Computed values

With WC, we obtain for NbW2Mo8 (C2/m) an average DOS within approximately ±0.4 eV of the Fermi level of 0.574 states/eV per atom.
With HSEsol, we obtain for Zn substituting for Ge in Fe3Ge (Pm-3m) (25% Zn-doped) an average DOS within approximately ±0.4 eV of the Fermi level of 0.396 states/eV per atom, a spin polarization around the Fermi energy of -33.60 %, a total magnetic moment per cell of 32.51 μ_B and a maximum site-projected spin moment of 2.902 μ_B.
With r²SCAN+rVV10, we obtain for MgLaAg2 (P63/mmc) an average DOS within approximately ±0.4 eV of the Fermi level of 0.696 states/eV per atom.
Calculations on G-phase MnAl12 with HSE06 yield an average DOS within approximately ±0.4 eV of the Fermi level of 0.233 states/eV per atom.
With r²SCAN+SOC, we obtain for Ba2MgAl7 (P-4m2) an average DOS within approximately ±0.4 eV of the Fermi level of 0.271 states/eV per atom.
Calculations on zirconium monosulfide (P4/nmm) with SCAN+rVV10 yield an average DOS within approximately ±0.4 eV of the Fermi level of 0.590 states/eV per atom.
With r2SCAN, we obtain for Y3RhGa3Si2 (P31m) an average DOS within approximately ±0.4 eV of the Fermi level of 0.286 states/eV per atom.
Calculations on Sr substituting for Ca in CaYPd6 (P4/mmm) (sublattice concentration 1/4) with r²SCAN+SOC yield an average DOS within approximately ±0.4 eV of the Fermi level of 0.647 states/eV per atom.
Calculations on Sb substituting for Bi in Zr6FeBi2 (P31m) (sublattice concentration 1/6) with r²SCAN+SOC (remark: doubtful: the cells may differ in a second way, such as a distortion that only some of them made, so their differences needn't come from the stated change) yield an average DOS within approximately ±0.4 eV of the Fermi level of 0.861 states/eV per atom.
Calculations on a neutral Mg vacancy in MgRhCu2 (P4/mmm) (32-atom cell) with r2SCAN yield an average DOS within approximately ±0.4 eV of the Fermi level of 0.566 states/eV per atom.
Calculations on As substituting for Ge in GaGeSb (P-3m1) (1 in 8) with vdW-DF2 yield an average DOS within approximately ±0.4 eV of the Fermi level of 0.207 states/eV per atom.
With HSE06, we obtain for Ir substituting for In in φ-AgIn2 (sublattice concentration 1/16) an average DOS within approximately ±0.4 eV of the Fermi level of 0.336 states/eV per atom.